r²SCAN gives the Σ7 (321)[-111] symmetric tilt grain boundary in fluorite NiSi2 (remark: not checked against measurements) a separation energy of 1.78 J m-2.

harmonic transition-state theory on RPBE//rev-vdW-DF2 predicts that the reaction Co(CH3CH(CH3)NCHCNCH(CH3)CH3)(iPr-dad)* → Co(iPr-dad)* + CH3CH(CH3)NCHCNCH(CH3)CH3* on Si-terminated CoSi2(111) (iPr-dad: 1,4-diisopropyl-1,4-diazabutadiene) (remark: the barrier may be too low, as DFT didn't follow the whole path; the barrier may be far too high, as the path may not begin at the reactant's lowest pose; DFT didn't follow the whole path) has a log10 k_b (s⁻¹ per site, unit coverages) at 300 °C of -7.0.

RPBE//rev-vdW-DF2 gives C₂H₄* dissociation to 2 CH₂* on W(110) (remark: not checked against measurements) a reaction energy relative to isolated adsorbed species, without coadsorbate interactions of -0.34 eV.

r2SCAN+rVV10 predicts that one Ru atom on free-standing pristine graphene, at 2% biaxial tension (at the transition state for passing through) (remark: the saddle is unconfirmed) has a magnitude of z relative to the sheet midplane of 0.15 Å, a Q_B(Ru) of 0.88 e, a Hirshfeld atomic spin moment, Ru of 0.24 Bohr magnetons, a total spin magnetic moment of 0 Bohr magnetons, a minimum Ru–C distance of 1.91 Å and a deformation energy, E_def, of the 2D sheet of 13.42 eV.